DFT results

Formula & Symmetry & System & Functional & Result \\
\hline
TiNbCAl & R3m & on the lattice of TiNbCSi & DFT-PBEsol & average DOS within approximately ±0.2 eV of the Fermi level 0.340 states/eV per atom; average electron speed at the Fermi level 3.388 10⁵ m/s \\
PtGeSb$_{2}$Te$_{5}$ & P3m1 & - & r²SCAN+rVV10 & average DOS within approximately ±0.2 eV of the Fermi level 0.635 states/eV per atom \\
SnNbSe$_{2}$Te$_{2}$ & - & freestanding sheet, +1.2% biaxial strain in its plane & DFT (LDA) & average DOS within approximately ±0.2 eV of the Fermi level 0.430 states/eV per atom \\
ordered Ta$_{0.5}$Nb$_{0.5}$C & R$\bar{3}$m & - & PBEsol+SOC & average DOS within approximately ±0.2 eV of the Fermi level 0.354 states/eV per atom; average electron speed at the Fermi level 7.208 10⁵ m/s \\